{"compound": "lanthanum palladium platinum silicide La₂PdPtSi₂", "space_group": "Pc", "method": "MACE-MPA-0 (machine-learned potential)", "polycrystalline shear modulus in the Voigt-Reuss-Hill approximation [GPa]": 26.49, "Hill Young's modulus E_H [GPa]": 71.66, "highest Γ-point phonon frequency of the simulation cell [cm^-1]": 281.4, "LaPdSi–LaPtSi mixing energy (I41md endmembers as reference) [meV per atom]": -1.136, "ν_VRH": 0.353, "longitudinal wave velocity of the polycrystalline aggregate [km s⁻¹]": 3.870}
{"compound": "barium tin oxide BaSn₂O₃", "space_group": "Cmcm", "method": "r2SCAN", "volume per atom [Å3/atom]": 20.8}
{"compound": "strontium tellurate (SrTeO₄)", "space_group": "P2/c", "system": "(001)-oriented surface, d_slab = 10.6 Å", "method": "HSE06", "average distance from each atom to its closest neighbor [Å]": 1.954, "film thickness (nucleus to nucleus) [Å]": 9.969, "separation of the closest pair of atoms [Å]": 1.818}
{"compound": "La2Ni2Ag", "space_group": "P4/mbm", "system": "(101) surface, 10.1 Å film", "method": "PBEsol", "work function [eV]": 2.82}
{"compound": "sanguite (potassium copper trichloride)", "space_group": "P2₁/c", "method": "PBEsol+D3(BJ)", "remark": "not the ground state; doubtful", "formation energy from the elements [eV atom⁻¹]": -1.30, "experiment": "formation enthalpy -667 kJ/mol (single crystal, 298.15 K)"}
{"compound": "Ni8Sb", "space_group": "I4/mmm", "system": "(001) surface, 3.6 Å film", "method": "PBEsol+SOC", "mean density of states in a window of roughly ±0.2 eV centred on E_F [states/eV per atom]": 1.725, "largest atomic spin magnetic moment [μ_B]": 0.561, "highest atom-resolved orbital moment m_L in absolute value [μ_B]": 0.054}
{"compound": "V6PtGa", "space_group": "Pm-3", "system": "neutral Pt vacancy, 32-atom cell, from the pure elements", "method": "PBEsol", "formation energy [eV]": 5.08}
{"compound": "intermetallic Mn₃Co(110) surface", "space_group": "Fm3̄m", "system": "d_slab = 6.0 Å", "method": "r2SCAN", "mean density of states in a window of roughly ±0.2 eV centred on E_F [states/eV per atom]": 0.490, "largest atomic spin magnetic moment [μ_B]": 4.121}
{"compound": "LaScBi2O6", "space_group": "R3", "method": "BLYP", "computed width of the largest electronic gap close to E_F [eV]": 3.221, "computed HOMO-LUMO energy gap ΔE_HL [eV]": 3.221}
{"compound": "intermetallic La₂Sc(101̄0) surface", "space_group": "R32", "system": "d_slab = 3.6 Å", "method": "BEEF-vdW", "computed energy gap [eV]": 0.00}
{"compound": "cadmium cyanamide (CdCN₂)", "space_group": "R3̄m", "system": "(112̄0)-oriented surface, d_slab = 15.9 Å", "method": "PBEsol", "E_vac − E_VBM [eV]": 4.93}
{"compound": "calcium yttrium zirconium nitride Ca₃YZr₂N₆", "space_group": "C2/m", "system": "(010)-oriented surface, d_slab = 5.0 Å", "method": "MVS", "computed energy gap [eV]": 0.00}
{"compound": "AsCu₃Te₄", "space_group": "Pmn2₁", "system": "substitutional Pb impurity at the As site (PbAs), sublattice concentration 1/4", "method": "r2SCAN+SOC", "mean density of states in a window of roughly ±0.4 eV centred on E_F [states/eV per atom]": 0.398}
{"compound": "CN₃Nb₂V₂(112̄0) surface", "space_group": "P3m1", "system": "d_slab = 5.8 Å", "method": "PBEsol", "surface energy per unit area [J/m²]": 2.95}
{"compound": "YHfPt4Ga2", "space_group": "P-6m2", "method": "PET-OMat-S (machine-learned potential)", "polycrystalline shear modulus in the Voigt-Reuss-Hill approximation [GPa]": 50.41, "Hill Young's modulus E_H [GPa]": 135.8, "C11 [GPa]": 229.6, "C12 [GPa]": 131.7, "C13 [GPa]": 97.07, "C33 [GPa]": 219.1}
{"compound": "intermetallic Pt₂CuIn₄(101̄1) surface", "space_group": "R3̄m", "system": "d_slab = 3.7 Å", "method": "r2SCAN+SOC", "remark": "doubtful: it includes the strain energy of another functional's geometry", "surface energy per unit area [J/m²]": 0.81}
{"compound": "V2WFe", "space_group": "Fm-3m", "system": "(110) surface, 6.2 Å film", "method": "LDA", "remark": "doubtful", "mean density of states in a window of roughly ±0.2 eV centred on E_F [states/eV per atom]": 1.147, "spin polarization around the Fermi energy [%]": -8.81, "largest atomic spin magnetic moment [μ_B]": 1.627}
{"compound": "Hg₃Se₂Te(010) surface", "space_group": "Cc", "system": "d_slab = 13.3 Å", "method": "LDA", "CBM depth below vacuum [eV]": 5.07}
{"compound": "intermetallic TiAl₅(100) surface", "space_group": "C2/m", "system": "d_slab = 11.7 Å", "method": "PBEsol", "surface energy per unit area [J/m²]": 1.15}
{"compound": "Ruddlesden-Popper Ba₂O₄Zr(100) surface", "system": "d_slab = 4.2 Å", "method": "WC", "E_vac − E_VBM [eV]": 3.53}
{"compound": "intermetallic Ir₅CoAl₄", "system": "(110) surface slab, ~8 Å thick, outermost Co replaced by Cu", "method": "HSE06", "remark": "doubtful: the cells may be in different spin or electronic states, so their differences needn't come from the stated change", "total magnetic moment per atom [Bohr magnetons per atom]": 0.14}
{"compound": "intermetallic Y₄Co₂In₃Ga", "space_group": "Cm", "method": "PBEsol", "remark": "doubtful: the cell and its end members may not have kept one structure", "Y₂CoGa₂–Y₂CoIn₂ mixing energy (C2/m endmembers as reference) [meV per atom]": 11.92}
{"compound": "zirconium tungstate (ZrW₂O₈)", "space_group": "P3̄m1", "system": "isolated sheet, 2L", "method": "r2SCAN+D3(BJ)", "cleavage energy [J/m²]": 0.56}
{"compound": "As₇Cu₆PbPt₂Sr₄", "space_group": "Cm", "system": "large pair separation", "method": "r2SCAN", "shortest Pb···Pb pair distance d_min [Å]": 6.276}
{"compound": "As₃GaIn₄P₂", "space_group": "P1", "system": "substitutional Sn impurity at the P site (SnP) (next to 1 Ga and 3 In), sublattice concentration 1/6", "method": "PBEsol", "computed HOMO-LUMO energy gap ΔE_HL [eV]": 0.000}
{"compound": "intermetallic Nb₈Mo₆IrRu", "space_group": "Fmmm", "method": "MS1", "mean density of states in a window of roughly ±0.4 eV centred on E_F [states/eV per atom]": 0.576}
{"compound": "fcc Ir", "space_group": "Fm-3m", "system": "Cr substituting for Ir, 1 in 27", "method": "MACE-MPA-0 (machine-learned potential)", "substitution energy [eV]": -0.80}
{"compound": "La4Pt3Zn", "space_group": "Pmm2", "system": "neutral Pt vacancy (site 1 of 3), 32-atom cell, from the pure elements", "method": "SOGGA", "remark": "doubtful: it includes the strain energy of another functional's geometry", "formation energy [eV]": 2.14}
{"compound": "calcium zirconium tin phosphide Ca₂ZrSnP₄", "space_group": "P2/m", "method": "PBEsol", "volume per atom [Å3/atom]": 21.4}
{"compound": "barium lead sulfide BaPb₂S₃", "space_group": "P3̄m1", "system": "neutral Pb-on-S antisite (PbS) (next to 6 Pb), 24-atom simulation cell", "method": "HSE06", "computed width of the largest electronic gap close to E_F [eV]": 0.273, "computed HOMO-LUMO energy gap ΔE_HL [eV]": 0.000, "total spin moment m_s of the cell [μ_B]": 2, "largest atomic spin magnetic moment [μ_B]": 0.425}
{"compound": "intermetallic La₃Ru₂Zn₉", "space_group": "C2/m", "system": "substitutional Ca impurity at the La site (CaLa) (17-fold site), sublattice concentration 1/6", "method": "BEEF-vdW", "remark": "doubtful: it includes the strain energy of another functional's geometry", "substitution energy [eV]": 0.66}
{"compound": "As₄La₅P", "space_group": "Immm", "method": "PET-OMat-S (machine-learned potential)", "formation energy from the elements [eV atom⁻¹]": -1.56}